Simulation summary

Calculations on Fe2 Ni3 Pd3 (Pm, No. 6) with PET-OMat-S (machine-learned potential) yield a bulk modulus of 166 GPa.

Calculations on Hf1 P1 Sc1 (P4/nmm, No. 129) with r²SCAN yield a bulk modulus of 118 GPa.

With HSE, we obtain for In2 La4 O1 (I4/mmm, No. 139) a bulk modulus of 56 GPa.

With PET-MAD-S 1.6 (machine-learned potential), we obtain for As3 La3 P2 Sb1 Sc3 (Cm, No. 8) a bulk modulus of 60 GPa.

With GGA-PBEsol, we obtain for Pt4 Si3 Sr2 Ta1 (P-4m2, No. 115) a bulk modulus of 137 GPa.

Calculations on Au6CdBi (Pmm2) with HSE yield a bulk modulus of 108 GPa.

With SevenNet-0 (machine-learned potential), we obtain for Ba2 S5 Zr2 (P4/mmm, No. 123) a bulk modulus of 58 GPa.

With EAM (force field), we obtain for Au1 Fe2 Zr3 (P4/mmm, No. 123) a bulk modulus of 136 GPa.

With r²SCAN, we obtain for Au1 Fe4 Nb5 (P4/mmm, No. 123) (remark: doubtful) a bulk modulus of 173 GPa.

Calculations on Co1 Mo1 Ti4 (Cmmm, No. 65) with GGA-PBEsol yield a bulk modulus of 152 GPa.

Calculations on CdZn3S3Se (Cm) (on the lattice of MgZn3S3Se) with PET-OMAD-S+D3(BJ) (machine-learned potential) yield a bulk modulus of 81 GPa.

Calculations on Br1 C3 Cl3 N2 S3 (P21/m, No. 11) with rVV10 yield a bulk modulus of 13 GPa.

Calculations on Sb2Se2S (R3m) with r2SCAN+rVV10 yield a bulk modulus of 37 GPa.

With SevenNet-0 (machine-learned potential), we obtain for Zr3CrAl2C2 (P3m1) a bulk modulus of 125 GPa.

Calculations on Cu5 Ru3 Ta8 (P4mm, No. 99) with GGA-PBEsol yield a bulk modulus of 225 GPa.

With vdW-DF2, we obtain for Cs1 Hg2 Sb2 Tl1 (P-3m1, No. 164) a bulk modulus of 18 GPa.

With PET-OMat-S (machine-learned potential), we obtain for Cu1 Ir3 La4 (Pmm2, No. 25) a bulk modulus of 77 GPa.

With GGA-PBEsol, we obtain for Br1 Cl3 Cs1 Fr3 (Amm2, No. 38) a bulk modulus of 14 GPa.

Calculations on B1 Cs1 F2 H2 (P1, No. 1) with SevenNet-l3i5 (machine-learned potential) yield a bulk modulus of 11 GPa.

With r²SCAN, we obtain for N5 Sc4 Zr1 (I4/m, No. 87) a bulk modulus of 224 GPa.

Calculations on Ca1 Pd3 Si2 (P6/mmm, No. 191) with GGA-PBEsol yield a bulk modulus of 134 GPa.

With r²SCAN, we obtain for InGa2Al3As6 (P3m1) a bulk modulus of 71 GPa.

Calculations on Al5 Rh1 Ta1 (P4/mmm, No. 123) (using the ZrRhAl5 cell parameters) with SOGGA yield a bulk modulus of 115 GPa.

Calculations on HgCd5S2Te4 (P3m1) with PET-OMat-S (machine-learned potential) yield a bulk modulus of 38 GPa.

Calculations on Ag2 Cu3 Ru1 (P3m1, No. 156) with MACE-MPA-0 (machine-learned potential) yield a bulk modulus of 126 GPa.

When Sn (β, I41/amd) is measured, the bulk modulus is 58.2 GPa (293 K). With GGA-PBEsol, we obtain for hcp Sn (P63/mmc) a bulk modulus of 56 GPa.

Calculations on ordered Sr2Zn0.5Cd0.5Sn2OS6 (P-4, No. 81) (using the Sr4ZnCdGe4O2S12 cell parameters) with MACE-MPA-0 (machine-learned potential) yield a bulk modulus of 52 GPa.

Calculations on Au2 Pd1 Sn4 (R-3m, No. 166) with PET-OMat-S (machine-learned potential) yield a bulk modulus of 75 GPa.

Calculations on Ni2 Si3 Zr1 (I4/mmm, No. 139) with MACE-MPA-0 (machine-learned potential) yield a bulk modulus of 142 GPa.

Calculations on C2 V2 Zr1 (Immm, No. 71) with GGA-PBEsol yield a bulk modulus of 205 GPa.

Calculations on Cu2 Hf5 Mo1 (I4/mmm, No. 139) with MACE-MPA-0 (machine-learned potential) yield a bulk modulus of 127 GPa.

With SevenNet-l3i5 (machine-learned potential), we obtain for Al7 As3 Bi4 (R3m, No. 160) a bulk modulus of 46 GPa.